Simulation summary

When Co21B6Sb2 (space group Fm-3m) is calculated with r²SCAN, the shortest Co–B distance is 2.06 Å, the closest Co–Co contact distance is 2.39 Å and the shortest Co–Sb distance is 2.43 Å.

When triclinic manganese mononitride (MnN) (space group P-1, no. 2) is calculated with r²SCAN, the shortest Mn–N distance is 1.93 Å.

We ran r2SCAN+rVV10 on orthorhombic PaPdRbS3 (space group Cmcm, no. 63) and found that its shortest Pd–S distance is 2.42 Å, its shortest Pa–S distance is 2.68 Å and its shortest Rb–S distance is 3.30 Å.

We ran r2SCAN+rVV10 on monoclinic UPbK2Se4 (space group P2/m, no. 10) and found that its shortest U–Se distance is 2.80 Å, its shortest Pb–Se distance is 3.05 Å and its shortest K–Se distance is 3.21 Å.

We ran r2SCAN+rVV10 on Y8PtSb3Te4 (space group R-3m) and found that its shortest Y–Pt distance is 2.84 Å, its shortest Y–Sb distance is 3.02 Å and its shortest Y–Te distance is 3.12 Å.

When Ti4MoNi (space group P4/mmm) is calculated with r²SCAN, the shortest Ti–Ni distance is 2.64 Å and the shortest Ti–Mo distance is 2.68 Å.

When orthorhombic CaCsP3O9 (space group Pnma, no. 62) is calculated with r²SCAN, the shortest P–O distance is 1.47 Å, the shortest Ca–O distance is 2.28 Å and the shortest Cs–O distance is 3.16 Å.

We ran r²SCAN on orthorhombic In2Ba5 (space group Ibam, no. 72) and found that its shortest Ba–In distance is 3.52 Å.